{"compound": "TlSbO2", "space_group": "C2/c", "method": "HSE06+D3", "calculated bandgap [eV]": 1.7}